rev-vdW-DF2 gives tetragonal CaTeMoO6 (P-421m) a cell volume per atom of 14.3 A^3/atom.
PBEsol gives C substituting for N (C(N)) (next to 6 Nb) in hexagonal Nb3MoN4 (P-6m2) (1 of 16 replaced) a density of states within about 0.4 eV of the Fermi energy of 0.337 states/eV per atom.
HSE06@PBE predicts that the (11-20) surface of Ca2NBr (R-3m) (5.5 Å film) has an ionization energy of 3.53 eV.
PBEsol predicts that GaAl7P4As4 (Cm) has a K_0 of 79 GPa.
HSE06 gives the (101) surface of Gd2CoAl4Ge2 (I4/mmm) (8.0 Å film) a computed band gap E_g of 0.00 eV.
optB88-vdW gives monoclinic Sr2TaNb4CO8 (C2) (large pair separation) (remark: doubtful: it includes the strain energy of another functional's geometry) an energy change ΔE on forming the pair from isolated defects of -0.135 eV.
PBEsol predicts that hexagonal InSn (P-6m2) has an E_form of 0.01 eV atom⁻¹.
r2SCAN predicts that a neutral Zn monovacancy (V(Zn)) (next to 1 Se and 3 Te) in trigonal CdZn2Se2Te (P3m1) (24-site supercell, all Δμ = 0 relative to the elemental phases) (remark: doubtful) has an E_f of 2.75 eV.
PBEsol+U predicts that the (0001) surface of hexagonal CmCl3 (P63/m) (thickness t = 4.1 Å) has a γ_surf of 0.12 J/m2.
r2SCAN gives S substituting for Te (S(Te)) in TlSe-type In0.5Ga0.5Te (with 25% sulfur) an a-axis lattice constant of 8.451 Å, a lattice constant c of 6.584 Å, a ⟨d⟩ from the doped site to its 2 NNs of 2.292 Å and a relative change in volume per atom of -4.971 %.
r2SCAN predicts that Ti substituting for Zr (Ti(Zr)) in cubic ZrRu3C (Pm-3m) (1 of 8 replaced) has an energy of substitution of 0.65 eV.
PBEsol gives the (110) surface of Pt2Ni3Al5 (P2/m) (10.9 Å film) a density of states within about 0.2 eV of the Fermi energy of 0.449 states/eV per atom.
MGGAC gives MgHg4SeTe4 (Imm2) a reciprocal of the direction-averaged inverse hole effective mass of 0.200 m0.
PBEsol gives monoclinic ordered Hf1.5Zr1.5Ir2Cu (C2/m) (remark: doubtful: it relaxed to a cell whose proportions differ from the given one's by over 8%) a cell volume per atom of 17.0 A^3/atom.
AM05 predicts that BaLaCuS3 (P21/m) has an electron effective mass m* of 0.59 m0.
PBEsol predicts that tetragonal HfTi2Al2 (P4/mbm) has a cell volume per atom of 17.2 A^3/atom.